Simulation summary

When CCHCHO adsorbed on the Ru(0001) surface is calculated with rev-vdW-DF2, the smallest bond length between C of the adsorbate and Ru of the surface is 1.99 Å, the smallest bond length between O of the adsorbate and Ru of the surface is 2.09 Å, the largest C-C bond length inside the adsorbate is 1.44 Å, the max. C-H bond length (adsorbate) is 1.11 Å and the C–O bond length in the adsorbate is 1.27 Å.